DFT-r2SCAN gives SrAu<sub>2</sub>SnSe<sub>4</sub> (space group I222) an enthalpy of formation of -0.77 eV per atom.
DFT-HSE06 gives Hf3TaAl2C2 (space group P-3m1) (P-3m1 order with 17% unlike pairs) (remark: doubtful: it includes the strain energy of another functional's geometry) an enthalpy of formation of -0.79 eV per atom.
DFT-PBEsol predicts that Nd<sub>2</sub>InNO<sub>3</sub> (space group I4mm) has an enthalpy of formation of -2.12 eV per atom.
WC predicts that TaAs<sub>2</sub> (tantalum diarsenide) (space group C2/m) (remark: doubtful: it includes the strain energy of another functional's geometry) has an enthalpy of formation of -0.51 eV per atom.
DFT-HSE06 gives CaTaO<sub>2</sub> (space group C2/m) (remark: doubtful: it includes the strain energy of another functional's geometry) an enthalpy of formation of -2.03 eV per atom.
DFT-HSE06 gives CoNi<sub>2</sub> (space group Cmcm) an enthalpy of formation of -0.12 eV per atom.
rSCAN gives VAg<sub>3</sub> (space group P6<sub>3</sub>/mmc) (remark: doubtful: it includes the strain energy of another functional's geometry) an enthalpy of formation of 0.23 eV per atom.
LAK gives YCuO<sub>3</sub> (space group Pbcm) (remark: doubtful: it includes the strain energy of another functional's geometry) an enthalpy of formation of -2.41 eV per atom.
vdW-DF-cx predicts that SrCuS2 (space group Cmcm) (remark: doubtful: it includes the strain energy of another functional's geometry) has an enthalpy of formation of -1.30 eV per atom.
DFT (LDA) gives Nb3Ru4In (space group R-3m) (remark: doubtful: it includes the strain energy of another functional's geometry) an enthalpy of formation of -0.18 eV per atom.
DFT (LDA) gives RuNi<sub>2</sub>Si<sub>4</sub> (space group R-3m) an enthalpy of formation of -0.44 eV per atom.
DFT-HSE06 gives MgAlBr<sub>6</sub> (space group Fm-3m) (remark: doubtful: it includes the strain energy of another functional's geometry) an enthalpy of formation of -0.94 eV per atom.
MACE-MPA-0 (machine-learned potential) gives Mg<sub>4</sub>CdBeS<sub>6</sub> (space group P2/m) an enthalpy of formation of -1.06 eV per atom.
DFT-r2SCAN predicts that HfPd<sub>2</sub>In (space group P4/mmm) has an enthalpy of formation of -0.68 eV per atom.
AM05 gives La<sub>3</sub>In<sub>3</sub>ZrTe<sub>8</sub> (space group R-3m) (remark: doubtful: it includes the strain energy of another functional's geometry) an enthalpy of formation of -0.97 eV per atom.
mBEEF predicts that SrOsFeO<sub>6</sub> (space group P-31m) (remark: not the ground state; doubtful: it includes the strain energy of another functional's geometry) has an enthalpy of formation of -1.64 eV per atom.